Simulation summary

compound; space group; system; method; bulk modulus B0 [GPa]
tetragonal Sr4In5La; P4/mmm, No. 123; -; PBEsol; 35
tetragonal ordered Mg0.5Hg0.5SnP2; I-4, No. 82; -; PBEsol+D3; 72
monoclinic LaSnO2Br; Cm, No. 8; -; MACE-MPA-0 (machine-learned potential); 45
MgZn2Cl6; C2/m; on the lattice of MgMn2Cl6; rVV10; 22
Sr2AuSbO6; C2/m; on the lattice of Sr2AuBiO6; r²SCAN; 90
orthorhombic BaIr2In5; Immm, No. 71; -; MACE-MPA-0 (machine-learned potential); 57
monoclinic Hf3CoBi; P21/m, No. 11; -; PET-OMat-S (machine-learned potential); 74
Mg4GaSn5; P4/mmm; -; PBEsol; 50
monoclinic ZrPt3Ge2Si2; Pm, No. 6; -; MACE-MPA-0 (machine-learned potential); 125
monoclinic Pt7Li3; C2/m, No. 12; -; PET-OMat-S (machine-learned potential); 162
monoclinic GdO2; C2/m, No. 12; -; HSE06; 144
orthorhombic Rb2O (rubidium oxide); Pnma, No. 62; -; r²SCAN; 25